amorphous InGaZnO4, O atom (bonded to 1 In, 1 Ga and 2 Zn; 3.07 Å from the defect) at an O vacancy (charge +2; the missing O was bonded to 3 In; nearest metals In at 2.1 Å, In at 2.2 Å, In at 2.2 Å, Zn at 3.0 Å and In at 3.2 Å) / HSE06 on r²SCAN geometries (remark: such values missed their lab check; a learned potential made the glass) / C_Q (e²qQ/h) of ¹⁷O: -1.50 MHz